First-principles data

crystal, space group, system, lab value, method, remark, result
Ta3Nb, Fm-3m, "neutral Ta-on-Nb antisite, 32-atom cell", -, PBEsol, -, density of states within about 0.4 eV of the Fermi level 1.282 states/eV per atom
Sc2VN3, P-3m1, -, -, PBEsol, doubtful: it includes the strain energy of another functional's geometry, formation energy -1.79 eV/atom
CrNbSe2S2, -, isolated sheet, -, PBEsol, -, mean distance to the nearest neighbour 2.407 Å; height between the outermost atoms 3.221 Å; lattice constant a 3.361 Å; lattice constant b 5.667 Å; mean distance from Se to its 3 nearest neighbours 2.503 Å; mean distance from S to its 3 nearest neighbours 2.415 Å
In3AlO6, R3, "neutral In-on-Al antisite, 40-atom cell, from the pure elements", -, PBE, -, formation energy 3.81 eV
Li4BaN2, I41/amd, -, -, PET-OMat-S (machine-learned potential), -, lowest optical phonon at the zone centre (negative if imaginary) 37.80 cm⁻¹
YScAl2O6, R32, -, -, RPBE, doubtful: the cell and its end members may not have kept one structure, energy of mixing from YAlO3 and ScAlO3 in the R-3c structure 13.19 meV/atom
In5As4Sb, I-4m2, -, -, LDA, doubtful: it includes the strain energy of another functional's geometry, formation energy -0.19 eV/atom
SnGeSb2Te5, Cm, "(010) face, 6.1 Å film", -, PBEsol, -, surface energy 0.18 J/m2
pyrite-type OsS2, Pa-3, -, optical gap = 2.0 eV (298 K), PBE, -, theoretical band gap 0.00 eV
bcc Mo, -, "(111) face, 6.3 Å film", "work function = 4.37 eV (single crystal, (111) face, recommended from several methods)", PBE, -, work function 3.92 eV
HfWCN, P3m1, "neutral C-on-N antisite, 36-atom cell, from the pure elements", -, PBE, -, formation energy 1.65 eV
Bi3Se4, -, "Cl atom occupying a Se lattice site (3-fold site) in a sheet, 1 in 16", -, LDA, -, density of states within about 0.4 eV of the Fermi level 0.366 states/eV per atom